First-principles data

DFT (PBEsol) run on CuAuSc (Cmcm) finished: volume = 16.9 Å³ per atom
r2SCAN+SOC run on RuNb₂HfN₄ (P3m1) finished: volume = 11.0 Å³ per atom
HSE06 hybrid DFT run on TiNbGa6 (P4/mmm) finished: computed electronic band gap = 0.00 eV
HSE06 hybrid DFT run on TiSiO₄ (Cmmm) finished: computed min. direct gap = 2.678 eV
r2SCAN meta-GGA run on CaYCo2Ge2 (P-3m1) (remark: doubtful: it relaxed to a cell whose proportions differ from the given one's by over 8%) finished: volume = 19.0 Å³ per atom
HSE06 hybrid DFT run on NaBrF₂ (P6₃/mmc) finished: effective mass of electrons = 0.77 m₀
DFT-LDA run on δ′-NbN, [0001] axis strained by +1.6%, remaining dimensions unchanged finished: density of states within about 0.2 eV of the Fermi energy = 0.203 states/eV per atom, mean Fermi velocity ⟨v_F⟩ = 4.531 10⁵ m/s, strain energy = 5.073 meV/atom, uniaxial stress (tension positive) = 10.52 GPa
r2SCAN meta-GGA run on Pt3Ag2Cu (P-3m1), -1% uniaxial strain along [11-20] finished: mean transverse strain ε_trans = 0.317 %